DFT results

1. Mg3W3Si4O10S6F2 (space group P1): r2SCAN+rVV10 volume per atom 13.9 Å³/atom
2. Li3AuCdAlAs3 (space group C2221), (311) surface: r2SCAN (remark: may be polar) γ_surf 0.52 J/m2